1. the gas-phase silylation Ti(N(CH3)2)2Cl2 + SiH4 → Ti(N(CH3)2)2(SiH3)Cl + HCl: transition-state theory with Eckart tunneling on ωB97M-V//ωB97X-D3(BJ) (remark: not checked against measurements) log10 of the high-pressure-limit rate constant (cm³ molecule⁻¹ s⁻¹) at 100 °C -41.7, log10 of the high-pressure-limit rate constant (cm³ molecule⁻¹ s⁻¹) at 200 °C -35.7, log10 of the high-pressure-limit rate constant (cm³ molecule⁻¹ s⁻¹) at 300 °C -31.8, log10 of the high-pressure-limit rate constant (cm³ molecule⁻¹ s⁻¹) at 400 °C -29.0